Simulation summary

Cd2TeSe (P-4m2) by DFT-PBE → ΔH_mix relative to CdTe (F-43m) and CdSe (F-43m) 13.93 meV per atom